DFT results

With transition-state theory on r2SCAN+rVV10, we obtain for hydridodimethylaluminium adsorbed on a full inhibitor layer of aniline (bound by aniline → C6H6N* + ½ H2; 5.4 per nm²), less one molecule per cell, on bare Cu(111) (1.48 nm² cell, gas at 10 Pa) (remark: not checked against measurements; with estimated vibrations) a lg θ<sub>eq</sub> for molecular adsorption at 250 °C, with no reactions considered of -6.8.
With transition-state theory on r2SCAN+rVV10, we obtain for H2 adsorbed on Si(100)-(2×1), with one H on each dimer atom, carrying the product of Mo(MeCp)(CO)2(NO) → Mo(MeCp)(CO)(NO)* + CO (A = 1.18 nm², P = 10 Pa) (remark: not checked against measurements) a lg θ<sub>eq</sub> for molecular adsorption at 250 °C, with no reactions considered of -6.9.
Calculations on H2 adsorbed on TiN(111), with a full layer of O in the places of the next N, and H on one O in three, carrying the product of O-H* + WCl5 → O-WCl4* + HCl (0.93 nm² cell, gas at 10 Pa) with transition-state theory on r2SCAN+rVV10 (remark: not checked against measurements; the precursor's own reaction is doubtful) yield a lg θ<sub>eq</sub> for molecular adsorption at 250 °C, with no reactions considered of -10.4.
Calculations on bis(cyclopentadienyl)dihydridomolybdenum adsorbed on a full inhibitor layer of aniline (bound by aniline → C6H6N* + ½ H2; 2.7 per nm²), less one molecule per cell, on clean W(110) (A = 1.48 nm², P = 10 Pa) with transition-state theory on optB88-vdW//r2SCAN+rVV10 (remark: not checked against measurements; with estimated vibrations) yield a lg θ<sub>eq</sub> for molecular adsorption at 250 °C, with no reactions considered of 0.0.
With transition-state theory on rev-vdW-DF2//r2SCAN+rVV10, we obtain for MoCl5 adsorbed on a full inhibitor layer of trimethoxy(propyl)silane (bound by Si(nPr)(OMe)3 + H* → SiC5H13O2* + CH4O; 2.5 per nm²) on amorphous HfO<sub>2</sub> with 6.7 OH per 100 Å² of surface (A = 1.19 nm², P = 10 Pa) (remark: not checked against measurements; one patch of a glass that a learned potential made; with estimated vibrations) a lg θ<sub>eq</sub> for molecular adsorption at 400 °C, with no reactions considered of -9.1.
With transition-state theory on r2SCAN+rVV10, we obtain for dicobalt hexacarbonyl tert-butylacetylene adsorbed on a full inhibitor layer of butanethiol (bound by BuSH → C4H9S* + ½ H2; 5.7 per nm²), less one molecule per cell, on bare Ru(0001) (1.57 nm² cell, gas at 10 Pa) (remark: not checked against measurements; with estimated vibrations) a lg θ<sub>eq</sub> for molecular adsorption at 250 °C, with no reactions considered of -8.4.
Calculations on H2 adsorbed on a full inhibitor layer of acetic acid (bound by AcOH + OH* → C2H3O2* + H2O; 4.1 per nm²) on amorphous MoO<sub>3</sub> slab with a surface OH density of 4.1 per nm², modeling the native oxide on molybdenum (A = 1.46 nm², P = 10 Pa) with transition-state theory on r2SCAN+rVV10 (remark: this method missed its lab check on layers' densities and losses; one patch of a glass that a learned potential made; the reference surface relaxed to a lower form) yield a lg θ<sub>eq</sub> for molecular adsorption at 250 °C, with no reactions considered of -7.7.
Calculations on Mo(CO)6 adsorbed on a full inhibitor layer of N,N-dimethylaniline (bound by PhNMe2 → C8H10N* + ½ H2; 2.0 per nm²) on clean Mo(110) (A = 1.54 nm², P = 10 Pa) with transition-state theory on optB88-vdW//r2SCAN+rVV10 (remark: not checked against measurements; with estimated vibrations) yield a lg θ<sub>eq</sub> for molecular adsorption at 250 °C, with no reactions considered of -6.5.
Calculations on HfCl4 adsorbed on a full inhibitor layer of pinacolborane (bound by HBpin + H* → BC6H12O2* + H2; 1.7 per nm²) on amorphous Si3N4 with 4.3 NH2 and 4.3 NH per nm² (1.16 nm² cell, gas at 10 Pa) with transition-state theory on r2SCAN+rVV10 (remark: not checked against measurements; one patch of a glass that a learned potential made; the slab has a lower form; with estimated vibrations) yield a lg θ<sub>eq</sub> for molecular adsorption at 250 °C, with no reactions considered of 0.0.
Calculations on (cyclopentadienyl)tris(dimethylamido)hafnium adsorbed on a full inhibitor layer of octylphosphonic acid (bound by OctPO3H2 + OH* → PC8H18O3* + H2O; 4.1 per nm²), less one molecule per cell, on amorphous SiO<sub>2</sub> with 4.1 OH per 100 Å² of surface (A = 1.45 nm², P = 10 Pa) with transition-state theory on r2SCAN+rVV10 (remark: not checked against measurements; one patch of a glass that a learned potential made; the reference layer relaxed to a lower form; the slab has a lower form; with estimated vibrations) yield a lg θ<sub>eq</sub> for molecular adsorption at 250 °C, with no reactions considered of -7.8.
With transition-state theory on rev-vdW-DF2//r2SCAN+rVV10, we obtain for pentakis(dimethylamido)tantalum adsorbed on a full inhibitor layer of acetic acid (bound by AcOH → C2H3O2* + ½ H2; 5.2 per nm²) on distorted bare cubic TaN(100) surface (A = 1.54 nm², P = 10 Pa) (remark: not checked against measurements; its electronic state is in doubt; the ideal slab's distortion is peculiar to this cell; with estimated vibrations) a lg θ<sub>eq</sub> for molecular adsorption at 250 °C, with no reactions considered of -12.1.
Calculations on bis(2,4-dimethylpentadienyl)ruthenium adsorbed on amorphous Al<sub>2</sub>O<sub>3</sub> with 7.2 OH per 100 Å² of surface (A = 2.22 nm², P = 10 Pa) with transition-state theory on rev-vdW-DF2//r2SCAN+rVV10 (remark: not checked against measurements; one patch of a glass that a learned potential made; the slab has a lower form) yield a lg θ<sub>eq</sub> for molecular adsorption at 250 °C, with no reactions considered of -5.2.
With transition-state theory on r2SCAN+rVV10, we obtain for H2 adsorbed on hydroxylated monoclinic ZrO2(-111), with 4.5 bridging OH per nm², carrying the product of Ru(acac)2(CO)2 → Ru(acac)(CO)2* + acac* (1.33 nm² cell, gas at 10 Pa) (remark: not checked against measurements; the precursor's own reaction is doubtful) a lg θ<sub>eq</sub> for molecular adsorption at 250 °C, with no reactions considered of -7.6.
With transition-state theory on r2SCAN+rVV10, we obtain for MoO2Cl2 adsorbed on a full inhibitor layer of 3-hexyne (bound by hexyne + H* → C6H11*; 2.8 per nm²), less one molecule per cell, on wurtzite-structure (B4) CoO(0001) with 5.7 bridging OH per nm², standing in for the native oxide of cobalt (A = 1.40 nm², P = 10 Pa) (remark: not checked against measurements; with estimated vibrations) a lg θ<sub>eq</sub> for molecular adsorption at 400 °C, with no reactions considered of 0.0.